Simulation summary

- VSnPtSe₆ [Cm]: r²SCAN computed electronic band gap 0.00 eV